Relaxed structures from a DFT study of the gas-phase protolysis CuI + HN(CH3)2 → Cu(N(CH3)2) + HI

They can include metastable forms and fragments. Learned potentials proposed many of the starting structures.

The reactants' complex (2 C, 1 Cu, 7 H, 1 I and 1 N atoms, singlet), relaxed in ωB97X-D3(BJ):
12
pbc="F F F"
Cu -1.372 -0.924 1.021
I -3.026 -2.419 1.847
C 1.317 -0.39 0.178
H 2.096 0.295 -0.2
H 1.211 -1.228 -0.525
H 1.626 -0.792 1.152
N 0.015 0.294 0.314
H 0.121 1.031 1.006
C -0.41 0.92 -0.954
H -1.35 1.466 -0.798
H -0.586 0.134 -1.702
H 0.358 1.613 -1.34
